Simulation summary

Within r²SCAN+rVV10, the reaction Si2H6(g) + H* → Si2H5* + H2(g) (exchange with a surface group; the molecule's Si atom gives one of its own H atoms to the leaving group, and takes the surface's) at a surface Si atom at a step's edge on Si(001)-(2×1):H with non-rebonded SB steps (surface supercell of 4.73 nm²) is found to have a Si-Si bond length of the newly formed bond in the product of 2.35 Å and a formed Si-H bond length in the final state (FS) of 1.49 Å.